Simulation summary

[r2SCAN+U] Li6BaHf2Ti6O20 in R-3: magnetization M = 0.00 Bohr magnetons per atom